| Crystal | Case | Functional | Remark | Distance from central Ir to ligand Br [angstrom] | θ_min(Br–Ir–Br) [deg] | Largest bromine–iridium–bromine bond angle [deg] |
|---|---|---|---|---|---|---|
| gaseous IrBr4 | name: iridium tetrabromide | ωB97X-D3(BJ) | a ground state's spin is unsure | 2.332 | 93 | 119 |